Relaxed structures from a DFT study of the etch step *Ga + *NH + HF(g) + H2O(g) → *Ga-F + *NH-H + H2O(g) (HF splitting its H-F bond over Ga and NH, with H2O as the proton's relay) on GaN(10-10), with one OH on each top Ga and one H on each top N

They can include metastable forms, forms that only their symmetry keeps from distorting, and reference structures, such as a clean host or a free molecule. Many lattices were held, and may come from another functional. Learned potentials proposed many of the starting structures, and made any amorphous part.

A slab (1 F, 48 Ga, 27 H, 48 N and 13 O atoms), relaxed in r2SCAN+rVV10 with the first 66 atoms held:
137
Lattice="10.8451 0 0 -4.9375 9.0948 0 0 0 27.5" pbc="T T F"
H 3.904 1.335 6
H 6.695 2.85 6.001
H -1.358 4.366 6.001
H 1.434 5.881 6
H 4.227 7.397 6
H -3.826 8.913 6
O 1.875 0.175 6.474
O 4.667 1.692 6.474
O 7.458 3.207 6.474
O -0.595 4.723 6.474
O 2.197 6.238 6.474
O 4.99 7.754 6.474
H 8.355 1.286 7.27
H 0.302 2.801 7.27
H 3.094 4.317 7.27
H 5.886 5.833 7.27
H -2.167 7.349 7.27
H 0.626 8.865 7.27
Ga 1.416 0.73 8.147
Ga 4.208 2.245 8.147
Ga 7 3.761 8.147
Ga -1.053 5.277 8.147
Ga 1.739 6.793 8.147
Ga 4.531 8.308 8.147
N 8.535 0.926 8.213
N 0.482 2.442 8.213
N 3.275 3.957 8.213
N 6.067 5.473 8.213
N -1.986 6.989 8.213
N 0.806 8.505 8.213
Ga 6.812 0.773 9.089
N 3.098 0.956 9.089
Ga -1.241 2.288 9.089
N 5.89 2.471 9.089
Ga 1.551 3.804 9.089
N -2.163 3.987 9.089
Ga 4.343 5.32 9.089
N 0.629 5.503 9.089
Ga -3.71 6.836 9.089
N 3.421 7.019 9.089
Ga -0.918 8.352 9.089
N -4.632 8.535 9.089
Ga 0.002 0.001 10.917
N 7.124 0.199 10.915
Ga 2.794 1.516 10.917
N -0.929 1.715 10.915
Ga 5.586 3.032 10.918
N 1.863 3.231 10.915
Ga -2.467 4.548 10.918
N 4.656 4.747 10.915
Ga 0.325 6.064 10.917
N -3.397 6.262 10.915
Ga 3.117 7.58 10.917
N -0.605 7.778 10.915
Ga 5.424 0.001 11.837
N 1.702 0.199 11.839
Ga 8.216 1.518 11.838
N 4.494 1.715 11.839
Ga 0.163 3.033 11.837
N 7.285 3.231 11.841
Ga 2.955 4.549 11.837
N -0.767 4.746 11.839
Ga 5.747 6.064 11.838
N 2.025 6.262 11.839
Ga -2.306 7.58 11.837
N 4.817 7.778 11.839
Ga 1.397 0.757 13.675
N 8.529 0.961 13.68
Ga 4.188 2.278 13.673
N 0.462 2.47 13.677
Ga 6.987 3.79 13.676
N 3.261 3.99 13.664
Ga -1.071 5.302 13.677
N 6.06 5.509 13.672
Ga 1.718 6.826 13.671
N -2.005 7.016 13.674
Ga 4.518 8.337 13.678
N 0.789 8.537 13.664
Ga 6.82 0.757 14.583
N 3.098 0.957 14.595
Ga -1.228 2.271 14.626
N 5.891 2.471 14.593
Ga 1.56 3.793 14.583
N -2.161 3.984 14.61
Ga 4.354 5.311 14.582
N 0.63 5.507 14.597
Ga -3.7 6.824 14.615
N 3.417 7.022 14.595
Ga -0.91 8.336 14.588
N -4.631 8.54 14.611
N 7.113 0.199 16.412
Ga 2.777 1.532 16.419
Ga 5.581 3.06 16.414
N 1.869 3.235 16.404
Ga -2.473 4.566 16.438
N 4.661 4.751 16.399
Ga 0.31 6.079 16.425
Ga 3.105 7.597 16.423
N -0.599 7.785 16.413
Ga 0.005 0 16.451
N -0.92 1.71 16.488
N -3.395 6.263 16.454
Ga 5.42 0 17.334
N 1.739 0.164 17.313
N 4.502 1.705 17.298
N 7.296 3.207 17.31
Ga 2.984 4.52 17.338
N -0.746 4.711 17.302
N 2.037 6.235 17.31
N 4.819 7.741 17.285
Ga 8.208 1.488 17.374
Ga 0.204 3.024 17.386
Ga 5.751 6.035 17.385
Ga -2.278 7.541 17.406
H 4.288 2.082 18.229
H -0.954 5.1 18.234
H 1.537 0.466 18.271
H 7.092 3.556 18.255
H 1.868 6.542 18.272
H 4.708 8.043 18.258
O 3.237 3.832 19.018
O 5.844 5.253 19.032
O -1.787 6.799 18.997
O 8.332 0.841 19.088
O 0.698 2.537 19.087
O 0.856 8.544 19.067
H 7.531 0.32 19.282
H 1.522 2.993 19.342
H 3.995 4.282 19.429
H -1.016 7.25 19.367
F 6.338 7.973 19.648
H 6.187 5.905 19.662
H 0.412 9.063 19.747
H 0.046 1.536 20.24
H 5.966 8.825 20.191
H 9.519 0.839 20.251
O 10.405 0.8 20.701

A slab (1 F, 48 Ga, 27 H, 48 N and 13 O atoms), relaxed in r2SCAN+rVV10 with the first 66 atoms held:
137
Lattice="10.8451 0 0 -4.9375 9.0948 0 0 0 27.5" pbc="T T F"
H 3.904 1.335 6
H 6.695 2.85 6.001
H -1.358 4.366 6.001
H 1.434 5.881 6
H 4.227 7.397 6
H -3.826 8.913 6
O 1.875 0.175 6.474
O 4.667 1.692 6.474
O 7.458 3.207 6.474
O -0.595 4.723 6.474
O 2.197 6.238 6.474
O 4.99 7.754 6.474
H 8.355 1.286 7.27
H 0.302 2.801 7.27
H 3.094 4.317 7.27
H 5.886 5.833 7.27
H -2.167 7.349 7.27
H 0.626 8.865 7.27
Ga 1.416 0.73 8.147
Ga 4.208 2.245 8.147
Ga 7 3.761 8.147
Ga -1.053 5.277 8.147
Ga 1.739 6.793 8.147
Ga 4.531 8.308 8.147
N 8.535 0.926 8.213
N 0.482 2.442 8.213
N 3.275 3.957 8.213
N 6.067 5.473 8.213
N -1.986 6.989 8.213
N 0.806 8.505 8.213
Ga 6.812 0.773 9.089
N 3.098 0.956 9.089
Ga -1.241 2.288 9.089
N 5.89 2.471 9.089
Ga 1.551 3.804 9.089
N -2.163 3.987 9.089
Ga 4.343 5.32 9.089
N 0.629 5.503 9.089
Ga -3.71 6.836 9.089
N 3.421 7.019 9.089
Ga -0.918 8.352 9.089
N -4.632 8.535 9.089
Ga 0.002 0.001 10.917
N 7.124 0.199 10.915
Ga 2.794 1.516 10.917
N -0.929 1.715 10.915
Ga 5.586 3.032 10.918
N 1.863 3.231 10.915
Ga -2.467 4.548 10.918
N 4.656 4.747 10.915
Ga 0.325 6.064 10.917
N -3.397 6.262 10.915
Ga 3.117 7.58 10.917
N -0.605 7.778 10.915
Ga 5.424 0.001 11.837
N 1.702 0.199 11.839
Ga 8.216 1.518 11.838
N 4.494 1.715 11.839
Ga 0.163 3.033 11.837
N 7.285 3.231 11.841
Ga 2.955 4.549 11.837
N -0.767 4.746 11.839
Ga 5.747 6.064 11.838
N 2.025 6.262 11.839
Ga -2.306 7.58 11.837
N 4.817 7.778 11.839
Ga 1.397 0.756 13.676
N 8.528 0.96 13.68
Ga 4.186 2.276 13.671
N 0.46 2.467 13.678
Ga 6.986 3.789 13.675
N 3.26 3.988 13.663
Ga -1.071 5.303 13.674
N 6.059 5.508 13.673
Ga 1.719 6.824 13.672
N -2.006 7.015 13.671
Ga 4.517 8.337 13.678
N 0.792 8.536 13.666
Ga 6.822 0.755 14.587
N 3.097 0.956 14.594
Ga -1.228 2.268 14.625
N 5.89 2.468 14.589
Ga 1.56 3.788 14.585
N -2.16 3.982 14.604
Ga 4.352 5.31 14.58
N 0.631 5.502 14.591
Ga -3.699 6.825 14.613
N 3.419 7.022 14.597
Ga -0.911 8.336 14.586
N -4.633 8.541 14.616
N 7.131 0.202 16.421
Ga 2.788 1.522 16.424
Ga 5.565 3.053 16.406
N 1.869 3.223 16.404
Ga -2.468 4.575 16.424
N 4.652 4.746 16.397
Ga 0.309 6.08 16.417
Ga 3.104 7.589 16.427
N -0.603 7.781 16.402
N 9.918 1.705 16.496
N -3.396 6.268 16.451
Ga -4.93 9.092 16.456
N 1.739 0.161 17.319
N 4.516 1.685 17.298
N 7.283 3.231 17.291
Ga 2.975 4.516 17.341
N -0.747 4.711 17.298
N 2.036 6.225 17.297
N 4.819 7.736 17.301
Ga 8.188 1.518 17.361
Ga 0.202 3.025 17.384
Ga 5.754 6.02 17.376
Ga -2.271 7.537 17.413
Ga 0.497 9.059 17.352
H 4.308 2.039 18.239
H 7.06 3.615 18.219
H -0.951 5.117 18.226
H 1.829 6.565 18.243
H 1.551 0.477 18.275
H 4.728 7.996 18.287
O 3.209 3.824 19.02
O 5.871 5.203 19.011
O -1.773 6.786 18.992
O 0.735 8.362 19.027
O 0.68 2.531 19.09
O 8.172 1.028 19.162
H 1.507 2.979 19.352
H 3.966 4.261 19.444
H -1.055 7.293 19.402
H 1.459 8.82 19.475
H 6.225 5.845 19.646
H 7.821 1.756 19.689
F 6.353 7.859 19.666
H 9.531 0.773 20.186
H 0.056 1.479 20.165
H 5.994 8.72 20.164
O 10.415 0.736 20.625

A slab (1 F, 48 Ga, 27 H, 48 N and 13 O atoms), relaxed in r2SCAN+rVV10 with the first 66 atoms held:
137
Lattice="10.8451 0 0 -4.9375 9.0948 0 0 0 27.5" pbc="T T F"
H 3.904 1.335 6
H 6.695 2.85 6.001
H -1.358 4.366 6.001
H 1.434 5.881 6
H 4.227 7.397 6
H -3.826 8.913 6
O 1.875 0.175 6.474
O 4.667 1.692 6.474
O 7.458 3.207 6.474
O -0.595 4.723 6.474
O 2.197 6.238 6.474
O 4.99 7.754 6.474
H 8.355 1.286 7.27
H 0.302 2.801 7.27
H 3.094 4.317 7.27
H 5.886 5.833 7.27
H -2.167 7.349 7.27
H 0.626 8.865 7.27
Ga 1.416 0.73 8.147
Ga 4.208 2.245 8.147
Ga 7 3.761 8.147
Ga -1.053 5.277 8.147
Ga 1.739 6.793 8.147
Ga 4.531 8.308 8.147
N 8.535 0.926 8.213
N 0.482 2.442 8.213
N 3.275 3.957 8.213
N 6.067 5.473 8.213
N -1.986 6.989 8.213
N 0.806 8.505 8.213
Ga 6.812 0.773 9.089
N 3.098 0.956 9.089
Ga -1.241 2.288 9.089
N 5.89 2.471 9.089
Ga 1.551 3.804 9.089
N -2.163 3.987 9.089
Ga 4.343 5.32 9.089
N 0.629 5.503 9.089
Ga -3.71 6.836 9.089
N 3.421 7.019 9.089
Ga -0.918 8.352 9.089
N -4.632 8.535 9.089
Ga 0.002 0.001 10.917
N 7.124 0.199 10.915
Ga 2.794 1.516 10.917
N -0.929 1.715 10.915
Ga 5.586 3.032 10.918
N 1.863 3.231 10.915
Ga -2.467 4.548 10.918
N 4.656 4.747 10.915
Ga 0.325 6.064 10.917
N -3.397 6.262 10.915
Ga 3.117 7.58 10.917
N -0.605 7.778 10.915
Ga 5.424 0.001 11.837
N 1.702 0.199 11.839
Ga 8.216 1.518 11.838
N 4.494 1.715 11.839
Ga 0.163 3.033 11.837
N 7.285 3.231 11.841
Ga 2.955 4.549 11.837
N -0.767 4.746 11.839
Ga 5.747 6.064 11.838
N 2.025 6.262 11.839
Ga -2.306 7.58 11.837
N 4.817 7.778 11.839
Ga 1.398 0.76 13.672
N 8.521 0.959 13.674
Ga 4.193 2.281 13.671
N 0.464 2.473 13.674
Ga 6.986 3.79 13.679
N 3.26 3.992 13.671
Ga -1.071 5.306 13.677
N 6.051 5.502 13.671
Ga 1.719 6.825 13.676
N -2.001 7.019 13.668
Ga 4.51 8.337 13.672
N 0.788 8.536 13.672
Ga 6.819 0.76 14.595
N 3.105 0.958 14.584
Ga -1.233 2.275 14.608
N 5.89 2.477 14.605
Ga 1.556 3.796 14.589
N -2.16 3.989 14.61
Ga 4.353 5.307 14.6
N 0.625 5.509 14.609
Ga -3.702 6.824 14.586
N 3.419 7.019 14.599
Ga -0.91 8.333 14.597
N -4.635 8.537 14.59
Ga 10.827 0.017 16.415
N 7.112 0.2 16.419
Ga 2.79 1.551 16.398
N 9.908 1.719 16.447
Ga 5.585 3.05 16.436
N 1.865 3.246 16.413
Ga -2.47 4.556 16.439
N 4.66 4.749 16.44
Ga 0.318 6.075 16.443
N -3.389 6.256 16.409
Ga 3.11 7.604 16.426
N -0.616 7.77 16.438
N 1.718 0.191 17.242
N 4.502 1.69 17.306
N 7.301 3.204 17.326
N -0.744 4.707 17.339
N 2.044 6.245 17.317
N 4.835 7.749 17.293
Ga 8.222 1.478 17.4
Ga 0.193 2.983 17.391
Ga 2.965 4.532 17.364
Ga 5.775 6.052 17.367
Ga -2.315 7.568 17.355
Ga 0.496 9.071 17.367
H 1.532 0.552 18.183
H 4.299 2.04 18.25
H 4.637 8.094 18.242
H 7.113 3.552 18.273
H -0.919 5.035 18.295
H 1.865 6.617 18.258
O 8.597 0.821 19.045
O 0.628 2.319 19.048
O 3.107 3.785 19.038
O 6.294 5.464 19.025
O 0.957 8.491 19.038
O -2.143 7.187 19.14
H 7.823 0.388 19.437
H 1.414 2.801 19.366
H -2.812 6.511 19.359
H 0.2 8.223 19.574
H 3.568 4.328 19.686
H 5.744 5.885 19.705
H 0.39 0.728 19.929
H -3.594 8.544 20.056
F 4.604 7.233 20.29
H 5.273 7.968 20.327
O -4.46 8.913 20.297

A slab (1 F, 48 Ga, 25 H, 48 N and 12 O atoms), relaxed in r2SCAN+rVV10 with the first 66 atoms held:
134
Lattice="10.8451 0 0 -4.9375 9.0948 0 0 0 27.5" pbc="T T F"
H 3.904 1.335 6
H 6.695 2.85 6.001
H -1.358 4.366 6.001
H 1.434 5.881 6
H 4.227 7.397 6
H -3.826 8.913 6
O 1.875 0.175 6.474
O 4.667 1.692 6.474
O 7.458 3.207 6.474
O -0.595 4.723 6.474
O 2.197 6.238 6.474
O 4.99 7.754 6.474
H 8.355 1.286 7.27
H 0.302 2.801 7.27
H 3.094 4.317 7.27
H 5.886 5.833 7.27
H -2.167 7.349 7.27
H 0.626 8.865 7.27
Ga 1.416 0.73 8.147
Ga 4.208 2.245 8.147
Ga 7 3.761 8.147
Ga -1.053 5.277 8.147
Ga 1.739 6.793 8.147
Ga 4.531 8.308 8.147
N 8.535 0.926 8.213
N 0.482 2.442 8.213
N 3.275 3.957 8.213
N 6.067 5.473 8.213
N -1.986 6.989 8.213
N 0.806 8.505 8.213
Ga 6.812 0.773 9.089
N 3.098 0.956 9.089
Ga -1.241 2.288 9.089
N 5.89 2.471 9.089
Ga 1.551 3.804 9.089
N -2.163 3.987 9.089
Ga 4.343 5.32 9.089
N 0.629 5.503 9.089
Ga -3.71 6.836 9.089
N 3.421 7.019 9.089
Ga -0.918 8.352 9.089
N -4.632 8.535 9.089
Ga 0.002 0.001 10.917
N 7.124 0.199 10.915
Ga 2.794 1.516 10.917
N -0.929 1.715 10.915
Ga 5.586 3.032 10.918
N 1.863 3.231 10.915
Ga -2.467 4.548 10.918
N 4.656 4.747 10.915
Ga 0.325 6.064 10.917
N -3.397 6.262 10.915
Ga 3.117 7.58 10.917
N -0.605 7.778 10.915
Ga 5.424 0.001 11.837
N 1.702 0.199 11.839
Ga 8.216 1.518 11.838
N 4.494 1.715 11.839
Ga 0.163 3.033 11.837
N 7.285 3.231 11.841
Ga 2.955 4.549 11.837
N -0.767 4.746 11.839
Ga 5.747 6.064 11.838
N 2.025 6.262 11.839
Ga -2.306 7.58 11.837
N 4.817 7.778 11.839
Ga 1.398 0.752 13.675
N 8.525 0.956 13.671
Ga 4.183 2.28 13.674
N 0.468 2.468 13.669
Ga 6.981 3.794 13.671
N 3.264 3.996 13.677
Ga -1.073 5.306 13.672
N 6.058 5.511 13.678
Ga 1.712 6.825 13.667
N -2.005 7.017 13.671
Ga 4.519 8.333 13.677
N 0.782 8.538 13.668
Ga 6.813 0.767 14.575
N 3.094 0.961 14.599
Ga -1.227 2.27 14.596
N 5.884 2.484 14.599
Ga 1.557 3.79 14.583
N 8.684 3.978 14.595
Ga 4.364 5.315 14.606
N 0.625 5.505 14.594
Ga -3.688 6.817 14.624
N 3.415 7.016 14.582
Ga -0.923 8.336 14.607
N -4.626 8.531 14.611
N 7.115 0.209 16.395
Ga 2.789 1.508 16.432
N -0.908 1.71 16.442
Ga 5.575 3.067 16.423
N 1.867 3.216 16.411
Ga -2.471 4.558 16.417
Ga 0.273 6.108 16.412
Ga 3.075 7.599 16.392
N -0.649 7.795 16.431
Ga -4.927 9.094 16.443
N 4.676 4.782 16.458
N -3.382 6.243 16.454
N 1.727 0.173 17.35
Ga 8.229 1.473 17.335
N 4.514 1.699 17.303
N 7.309 3.19 17.297
Ga 2.948 4.542 17.303
N -0.755 4.713 17.292
N 2.01 6.239 17.28
N 4.768 7.764 17.273
Ga 0.489 9.064 17.334
Ga 0.183 3.033 17.352
Ga 5.797 6.118 17.451
Ga -2.342 7.503 17.571
H -0.935 5.156 18.211
H 1.827 6.593 18.227
H 4.596 8.121 18.218
H 1.505 0.519 18.289
H 4.335 2.019 18.258
H 7.131 3.484 18.26
F 6.762 7.083 18.872
O 8.383 0.812 19.046
O 3.299 3.988 19.04
O -1.462 6.827 19.036
O 0.855 8.456 19.025
O 0.637 2.545 19.083
O 5.613 4.931 19.131
H 4.695 4.542 19.339
H -0.672 7.348 19.262
H 2.551 3.507 19.429
H 1.622 8.912 19.403
H 9.137 1.168 19.53
H 0.134 3.022 19.751
H 5.929 5.529 19.825

A slab (1 F, 48 Ga, 25 H, 48 N and 12 O atoms), relaxed in r2SCAN+rVV10 with the first 66 atoms held:
134
Lattice="10.8451 0 0 -4.9375 9.0948 0 0 0 27.5" pbc="T T F"
H 3.904 1.335 6
H 6.695 2.85 6.001
H -1.358 4.366 6.001
H 1.434 5.881 6
H 4.227 7.397 6
H -3.826 8.913 6
O 1.875 0.175 6.474
O 4.667 1.692 6.474
O 7.458 3.207 6.474
O -0.595 4.723 6.474
O 2.197 6.238 6.474
O 4.99 7.754 6.474
H 8.355 1.286 7.27
H 0.302 2.801 7.27
H 3.094 4.317 7.27
H 5.886 5.833 7.27
H -2.167 7.349 7.27
H 0.626 8.865 7.27
Ga 1.416 0.73 8.147
Ga 4.208 2.245 8.147
Ga 7 3.761 8.147
Ga -1.053 5.277 8.147
Ga 1.739 6.793 8.147
Ga 4.531 8.308 8.147
N 8.535 0.926 8.213
N 0.482 2.442 8.213
N 3.275 3.957 8.213
N 6.067 5.473 8.213
N -1.986 6.989 8.213
N 0.806 8.505 8.213
Ga 6.812 0.773 9.089
N 3.098 0.956 9.089
Ga -1.241 2.288 9.089
N 5.89 2.471 9.089
Ga 1.551 3.804 9.089
N -2.163 3.987 9.089
Ga 4.343 5.32 9.089
N 0.629 5.503 9.089
Ga -3.71 6.836 9.089
N 3.421 7.019 9.089
Ga -0.918 8.352 9.089
N -4.632 8.535 9.089
Ga 0.002 0.001 10.917
N 7.124 0.199 10.915
Ga 2.794 1.516 10.917
N -0.929 1.715 10.915
Ga 5.586 3.032 10.918
N 1.863 3.231 10.915
Ga -2.467 4.548 10.918
N 4.656 4.747 10.915
Ga 0.325 6.064 10.917
N -3.397 6.262 10.915
Ga 3.117 7.58 10.917
N -0.605 7.778 10.915
Ga 5.424 0.001 11.837
N 1.702 0.199 11.839
Ga 8.216 1.518 11.838
N 4.494 1.715 11.839
Ga 0.163 3.033 11.837
N 7.285 3.231 11.841
Ga 2.955 4.549 11.837
N -0.767 4.746 11.839
Ga 5.747 6.064 11.838
N 2.025 6.262 11.839
Ga -2.306 7.58 11.837
N 4.817 7.778 11.839
Ga 1.399 0.752 13.676
N 8.526 0.957 13.671
Ga 4.184 2.28 13.673
N 0.468 2.468 13.67
Ga 6.982 3.795 13.673
N 3.266 3.998 13.676
Ga -1.072 5.306 13.672
N 6.059 5.512 13.678
Ga 1.713 6.826 13.669
N -2.005 7.017 13.671
Ga 4.519 8.334 13.677
N 0.784 8.539 13.669
Ga 6.815 0.767 14.576
N 3.097 0.96 14.595
Ga -1.227 2.27 14.597
N 5.885 2.484 14.599
Ga 1.558 3.792 14.582
N -2.161 3.979 14.597
Ga 4.364 5.317 14.607
N 0.626 5.505 14.595
Ga -3.688 6.818 14.625
N 3.415 7.019 14.588
Ga -0.921 8.334 14.607
N -4.628 8.531 14.612
N 7.118 0.213 16.399
Ga 2.789 1.508 16.427
N -0.917 1.707 16.445
Ga 5.572 3.069 16.421
N 1.872 3.219 16.406
Ga -2.464 4.562 16.419
Ga 0.274 6.101 16.416
Ga 3.075 7.6 16.4
N -0.646 7.79 16.429
Ga -4.929 9.094 16.445
N 4.677 4.785 16.459
N -3.381 6.244 16.456
N 1.731 0.167 17.336
Ga 8.22 1.489 17.337
N 4.515 1.698 17.301
N 7.304 3.201 17.302
Ga 2.95 4.542 17.305
N -0.748 4.7 17.296
N 2.011 6.238 17.282
N 4.765 7.771 17.287
Ga 0.488 9.062 17.332
Ga 0.195 3.016 17.355
Ga 5.798 6.12 17.455
Ga -2.339 7.506 17.569
H -0.92 5.126 18.223
H 1.823 6.585 18.23
H 4.626 8.116 18.242
H 1.518 0.546 18.265
H 4.326 2.019 18.254
H 7.111 3.52 18.253
F 6.755 7.081 18.877
O 0.774 2.538 19.042
O 3.306 3.989 19.04
O -1.468 6.836 19.038
O 0.867 8.461 19.024
O 8.426 0.861 19.067
O 5.614 4.922 19.133
H 4.684 4.543 19.336
H -0.671 7.345 19.263
H 1.68 8.883 19.345
H 2.544 3.555 19.455
H 0.082 2.204 19.621
H 8.326 1.532 19.748
H 5.927 5.528 19.822

A slab (1 F, 48 Ga, 25 H, 48 N and 12 O atoms), relaxed in r2SCAN+rVV10 with the first 66 atoms held:
134
Lattice="10.8451 0 0 -4.9375 9.0948 0 0 0 27.5" pbc="T T F"
H 3.904 1.335 6
H 6.695 2.85 6.001
H -1.358 4.366 6.001
H 1.434 5.881 6
H 4.227 7.397 6
H -3.826 8.913 6
O 1.875 0.175 6.474
O 4.667 1.692 6.474
O 7.458 3.207 6.474
O -0.595 4.723 6.474
O 2.197 6.238 6.474
O 4.99 7.754 6.474
H 8.355 1.286 7.27
H 0.302 2.801 7.27
H 3.094 4.317 7.27
H 5.886 5.833 7.27
H -2.167 7.349 7.27
H 0.626 8.865 7.27
Ga 1.416 0.73 8.147
Ga 4.208 2.245 8.147
Ga 7 3.761 8.147
Ga -1.053 5.277 8.147
Ga 1.739 6.793 8.147
Ga 4.531 8.308 8.147
N 8.535 0.926 8.213
N 0.482 2.442 8.213
N 3.275 3.957 8.213
N 6.067 5.473 8.213
N -1.986 6.989 8.213
N 0.806 8.505 8.213
Ga 6.812 0.773 9.089
N 3.098 0.956 9.089
Ga -1.241 2.288 9.089
N 5.89 2.471 9.089
Ga 1.551 3.804 9.089
N -2.163 3.987 9.089
Ga 4.343 5.32 9.089
N 0.629 5.503 9.089
Ga -3.71 6.836 9.089
N 3.421 7.019 9.089
Ga -0.918 8.352 9.089
N -4.632 8.535 9.089
Ga 0.002 0.001 10.917
N 7.124 0.199 10.915
Ga 2.794 1.516 10.917
N -0.929 1.715 10.915
Ga 5.586 3.032 10.918
N 1.863 3.231 10.915
Ga -2.467 4.548 10.918
N 4.656 4.747 10.915
Ga 0.325 6.064 10.917
N -3.397 6.262 10.915
Ga 3.117 7.58 10.917
N -0.605 7.778 10.915
Ga 5.424 0.001 11.837
N 1.702 0.199 11.839
Ga 8.216 1.518 11.838
N 4.494 1.715 11.839
Ga 0.163 3.033 11.837
N 7.285 3.231 11.841
Ga 2.955 4.549 11.837
N -0.767 4.746 11.839
Ga 5.747 6.064 11.838
N 2.025 6.262 11.839
Ga -2.306 7.58 11.837
N 4.817 7.778 11.839
Ga 1.4 0.754 13.677
N 8.522 0.953 13.665
Ga 4.183 2.281 13.675
N 0.473 2.471 13.671
Ga 6.98 3.795 13.673
N 3.261 3.997 13.682
Ga -1.071 5.307 13.672
N 6.057 5.51 13.679
Ga 1.711 6.825 13.669
N -2.002 7.019 13.671
Ga 4.519 8.333 13.675
N 0.78 8.538 13.668
Ga 6.812 0.769 14.572
N 3.094 0.966 14.605
Ga -1.232 2.27 14.583
N 5.882 2.484 14.602
Ga 1.556 3.791 14.597
N -2.161 3.981 14.591
Ga 4.363 5.314 14.608
N 0.625 5.505 14.6
Ga -3.685 6.817 14.622
N 3.415 7.015 14.582
Ga -0.923 8.339 14.61
N -4.625 8.527 14.603
Ga 0.008 0.002 16.432
N 7.112 0.211 16.39
Ga 2.788 1.509 16.441
N -0.919 1.703 16.41
Ga 5.581 3.066 16.428
N 1.87 3.224 16.445
Ga -2.464 4.555 16.417
Ga 0.265 6.109 16.417
Ga 3.078 7.607 16.389
N -0.648 7.799 16.434
N 4.672 4.78 16.465
N -3.373 6.242 16.451
N 1.725 0.169 17.336
Ga 8.234 1.47 17.334
N 4.513 1.704 17.32
N 7.314 3.188 17.292
Ga 2.946 4.569 17.308
N -0.745 4.705 17.296
N 2.003 6.255 17.286
N 4.771 7.764 17.27
Ga 0.494 9.064 17.334
Ga 0.162 3.001 17.356
Ga 5.809 6.126 17.443
Ga -2.344 7.51 17.577
H -0.932 5.122 18.223
H 1.812 6.645 18.217
H 4.603 8.137 18.211
H 1.465 0.528 18.262
H 4.342 1.992 18.287
H 7.145 3.48 18.257
F 6.777 7.106 18.865
O 8.423 0.814 19.036
O 0.27 2.255 19.036
O -1.45 6.846 19.039
O 0.896 8.458 19.021
O 3.283 4.096 19.106
O 5.669 4.93 19.103
H 4.714 4.605 19.289
H -0.663 7.37 19.264
H 1.666 8.929 19.381
H 9.184 1.232 19.466
H 0.887 2.684 19.637
H 2.685 4.528 19.725
H 6.005 5.523 19.793

A slab (1 F, 48 Ga, 27 H, 48 N and 13 O atoms), relaxed in r2SCAN+rVV10 with the first 66 atoms held:
137
Lattice="10.8451 0 0 -4.9375 9.0948 0 0 0 27.5" pbc="T T F"
H 3.904 1.335 6
H 6.695 2.85 6.001
H -1.358 4.366 6.001
H 1.434 5.881 6
H 4.227 7.397 6
H -3.826 8.913 6
O 1.875 0.175 6.474
O 4.667 1.692 6.474
O 7.458 3.207 6.474
O -0.595 4.723 6.474
O 2.197 6.238 6.474
O 4.99 7.754 6.474
H 8.355 1.286 7.27
H 0.302 2.801 7.27
H 3.094 4.317 7.27
H 5.886 5.833 7.27
H -2.167 7.349 7.27
H 0.626 8.865 7.27
Ga 1.416 0.73 8.147
Ga 4.208 2.245 8.147
Ga 7 3.761 8.147
Ga -1.053 5.277 8.147
Ga 1.739 6.793 8.147
Ga 4.531 8.308 8.147
N 8.535 0.926 8.213
N 0.482 2.442 8.213
N 3.275 3.957 8.213
N 6.067 5.473 8.213
N -1.986 6.989 8.213
N 0.806 8.505 8.213
Ga 6.812 0.773 9.089
N 3.098 0.956 9.089
Ga -1.241 2.288 9.089
N 5.89 2.471 9.089
Ga 1.551 3.804 9.089
N -2.163 3.987 9.089
Ga 4.343 5.32 9.089
N 0.629 5.503 9.089
Ga -3.71 6.836 9.089
N 3.421 7.019 9.089
Ga -0.918 8.352 9.089
N -4.632 8.535 9.089
Ga 0.002 0.001 10.917
N 7.124 0.199 10.915
Ga 2.794 1.516 10.917
N -0.929 1.715 10.915
Ga 5.586 3.032 10.918
N 1.863 3.231 10.915
Ga -2.467 4.548 10.918
N 4.656 4.747 10.915
Ga 0.325 6.064 10.917
N -3.397 6.262 10.915
Ga 3.117 7.58 10.917
N -0.605 7.778 10.915
Ga 5.424 0.001 11.837
N 1.702 0.199 11.839
Ga 8.216 1.518 11.838
N 4.494 1.715 11.839
Ga 0.163 3.033 11.837
N 7.285 3.231 11.841
Ga 2.955 4.549 11.837
N -0.767 4.746 11.839
Ga 5.747 6.064 11.838
N 2.025 6.262 11.839
Ga -2.306 7.58 11.837
N 4.817 7.778 11.839
Ga 1.395 0.756 13.677
N 8.53 0.959 13.678
Ga 4.187 2.277 13.673
N 0.461 2.466 13.675
Ga 6.988 3.787 13.679
N 3.26 3.988 13.665
Ga -1.071 5.298 13.679
N 6.057 5.505 13.674
Ga 1.721 6.822 13.676
N -2.01 7.014 13.673
Ga 4.519 8.338 13.678
N 0.798 8.537 13.66
Ga 6.825 0.758 14.586
N 3.096 0.953 14.598
Ga -1.231 2.276 14.623
N 5.889 2.468 14.593
Ga 1.555 3.792 14.583
N 8.678 3.987 14.608
Ga 4.352 5.306 14.586
N 0.632 5.505 14.592
Ga 7.139 6.815 14.61
N 3.425 7.02 14.597
Ga -0.903 8.336 14.565
N -4.63 8.537 14.625
N 7.13 0.189 16.412
Ga 2.783 1.545 16.421
Ga 5.585 3.058 16.416
N 1.864 3.233 16.405
N 4.662 4.754 16.407
Ga 0.293 6.027 16.444
Ga 3.115 7.584 16.425
N -0.591 7.777 16.381
Ga -0.011 0.024 16.456
N -0.925 1.723 16.478
Ga -2.417 4.556 16.463
N -3.396 6.258 16.467
N 1.731 0.17 17.342
N 4.514 1.688 17.291
N 7.298 3.203 17.298
Ga 2.979 4.512 17.346
N 2.046 6.225 17.293
Ga -2.276 7.583 17.274
N 4.834 7.75 17.332
Ga 0.503 9.074 17.317
Ga 8.209 1.489 17.388
Ga 0.173 3.087 17.381
N -0.775 4.766 17.405
Ga 5.751 6.023 17.4
H 4.316 2.036 18.237
H 7.08 3.533 18.246
H 1.855 6.543 18.247
H 1.536 0.55 18.277
H 4.612 8.092 18.275
H -1.214 5.973 18.581
O 8.221 0.703 19.044
O 3.194 3.806 19.02
O 5.792 5.212 19.03
O -1.599 6.852 18.955
O 0.552 8.329 19.011
O 0.634 2.429 19.061
H -1.469 4.094 19.091
H -0.794 7.401 19.222
H 1.467 2.851 19.343
H 3.958 4.227 19.448
H 1.233 8.732 19.567
H 8.514 1.338 19.71
H 6.422 5.455 19.727
O -1.654 3.527 19.874
H -0.774 3.086 19.975
H 8.302 4.453 20.765
F 7.651 5.08 21.102
